Computed values

reaction cyclo[CH(SiI3)CHCHCHCH]* → (Cp)* + SiI3* on Sc/Si-terminated ScSi(010) (axes c < a < b) by harmonic transition-state theory on optB88-vdW//rev-vdW-DF2 (remark: the same calculation in rev-vdW-DF2 missed its lab check on barriers; the program warned about an electronic state; it probably has a faster way to split; only an estimate, as no saddle converged; a reactant or product has no intact minimum) → log₁₀(k_−1/s⁻¹), reverse step, per site with θ = 1 for each reacting adsorbate, T = 300 °C -18.2
Pca2₁ HfO2 with 6.25% Sr on cation sites, compensated by vacancies on 3.12% of O sites, stress-free, one quasi-random Hf30Sr2O62 cell, lowest unconstrained path found for polarization reversal in 32 formula units by HSE06 on r²SCAN+rVV10 geometries → theoretical band gap (at the transition state) 5.42 eV
amorphous HfO2 with 6.7 OH/nm², reaction [C6H13S]* + HfCp(NMe2)3 → NMe2* + [C6H13S]Hf(C5H5)(NMe2)2 (HfCp(NMe2)3 = (cyclopentadienyl)tris(dimethylamido)hafnium) at a full inhibitor layer of hexanethiol (bound by HexSH + OH* → C6H13S* + H2O; 4.2 per nm²), 1.19 nm² cell, gas at 10 Pa by transition-state theory on optB88-vdW//r²SCAN+rVV10 (remark: not checked against measurements; a higher saddle may lie on the way; from a constrained structure, not a true saddle; in the adsorbed product the ligand only bridges to the surface; one patch of a glass that a learned potential made; other bonds change too; the separated products may be too high; with estimated vibrations) → log10 of the net rate per site in s⁻¹ at 150 °C, ignoring competing reactions -30.3, log10 of the net rate per site in s⁻¹ at 250 °C, ignoring competing reactions -25.9, log10 of the net rate per site in s⁻¹ at 350 °C, ignoring competing reactions -22.9
isolated Te⁰–Os⁰ atom pair, lowest electronic state found, classical scattering by the repulsive part of the potential, by centre-of-mass energy by scalar-relativistic PBE0 (remark: not checked against measurements) → transport cross section at 100 eV 5.69 Å², transport cross section at 300 eV 3.75 Å², transport cross section at 1000 eV 2.16 Å², transport cross section at 3000 eV 1.22 Å²